Simulation summary

Within PW91, a thin film exposing the (110) face of AlN (t ≈ 11 Å, outermost Al atoms replaced with B) is found to have an electron affinity χ of 5.21 eV.